Calculated properties

With DFT-LDA, we obtain for C₅H₅Cl₃Ti (P2₁/m, monoclinic) (1.5 GPa) a hole effective mass m_h* harmonically averaged over directions of 4.210 m_e.
Calculations on C₁₂H₁₆CdN₂S₈ (C2/m, monoclinic) (ε_biax = -1.6% in the (010) plane) with r2SCAN+rVV10 (remark: doubtful) yield a hole effective mass m_h* harmonically averaged over directions of 2.857 m_e.
With GLLB-SC, we obtain for ordered ScGa₂Al₀.₅In₀.₅O₆ (C2, monoclinic) (under uniaxial strain of +2% in the [100] direction) (remark: doubtful: the differences between the cells may be largely numerical noise or rounding) a hole effective mass m_h* harmonically averaged over directions of 2.724 m_e.
Calculations on PdRbCsC₂ (P3m1, trigonal) with HISS+SOC (remark: doubtful) yield a hole effective mass m_h* harmonically averaged over directions of 0.761 m_e.
With mBJ, we obtain for Sn₂BiNaO₆ (C2/m, monoclinic) a hole effective mass m_h* harmonically averaged over directions of 2.708 m_e.
Calculations on CO₂ (Pa3̄, cubic) with DFT-LDA (remark: doubtful) yield a hole effective mass m_h* harmonically averaged over directions of 5.186 m_e.
Calculations on C₄Br₂F₆Te (C2/c, monoclinic) (1.5 GPa) with vdW-DF2 yield a hole effective mass m_h* harmonically averaged over directions of 1.805 m_e.
Calculations on GaAlS₂Se (Cmc2₁, orthorhombic) (ε_biax = +0.8% in the (010) plane) with vdW-DF-cx yield a hole effective mass m_h* harmonically averaged over directions of 0.835 m_e.
With r2SCAN meta-GGA, we obtain for orthorhombic Bi2Se3 (Pnma) a hole effective mass m_h* harmonically averaged over directions of 0.561 m_e. When Bi2Se3 (R-3m) is measured, the hole mass is 0.125 m_e.
Calculations on Sr₂TeCl₂ (P3̄m1, trigonal) (at the lattice parameters of Ca₂TeCl₂) with rev-vdW-DF2 (remark: doubtful) yield a hole effective mass m_h* harmonically averaged over directions of 0.675 m_e.
With r2SCAN+rVV10, we obtain for H₂Ca₂O₃ (P3̄m1, trigonal) (under uniaxial strain of +1.6% in the [112̄0] direction) (remark: doubtful) a hole effective mass m_h* harmonically averaged over directions of 1.522 m_e.
Calculations on ordered AgAlSe₀.₅S₁.₅ (C2/m, monoclinic) with r2SCAN meta-GGA yield a hole effective mass m_h* harmonically averaged over directions of 1.009 m_e.
Calculations on InBiF₆ (P3, trigonal) with r2SCAN meta-GGA yield a hole effective mass m_h* harmonically averaged over directions of 7.108 m_e and an E − E(R3̄ ordering) of 1.783 meV per atom.
Calculations on Cd₃Be₃SeTe₅ (P3m1, trigonal) (at the lattice parameters of Be₃Zn₃SeTe₅) with r2SCAN meta-GGA yield a hole effective mass m_h* harmonically averaged over directions of 0.421 m_e.
Calculations on GaYS₃ (Pnma, orthorhombic) with r2SCAN meta-GGA yield a hole effective mass m_h* harmonically averaged over directions of 0.581 m_e.
Calculations on PbCs₂ClI₃ (Immm, orthorhombic) with rSCAN yield a hole effective mass m_h* harmonically averaged over directions of 0.331 m_e.
With TASK, we obtain for SnHf₄S₉Se (P3m1, trigonal) a hole effective mass m_h* harmonically averaged over directions of 0.367 m_e.
With rVV10, we obtain for octafluoronaphthalene (C₁₀F₈) (remark: doubtful) a hole effective mass m_h* harmonically averaged over directions of 6.538 m_e.
Calculations on Zn4Sn3SiP8 (C2) with r2SCAN meta-GGA yield a hole effective mass m_h* harmonically averaged over directions of 0.230 m_e.
With BLYP, we obtain for BiTiBaNaO₆ (F4̄3m, cubic) (ε_biax = +0.5% in the (001) plane) (remark: doubtful) a hole effective mass m_h* harmonically averaged over directions of 1.390 m_e.
Calculations on GeSe₂ (Fdd2, orthorhombic) (under +5.4% shear between [100] and [010]) with DFT (PBEsol) yield a hole effective mass m_h* harmonically averaged over directions of 2.102 m_e, a strain energy per atom of 3.157 meV per atom and a shear stress σ_s of 0.643 GPa.
Calculations on cyclodecasulfur (S) with SOGGA yield a hole effective mass m_h* harmonically averaged over directions of 1.851 m_e.
With DFT-LDA, we obtain for CS₂ (P4₂/mnm, tetragonal) (2 GPa) (remark: doubtful) a hole effective mass m_h* harmonically averaged over directions of 0.606 m_e.
With optB86b-vdW, we obtain for tetragonal CHN (I4mm) (at 2 GPa) (remark: doubtful) a hole effective mass m_h* harmonically averaged over directions of 2.166 m_e.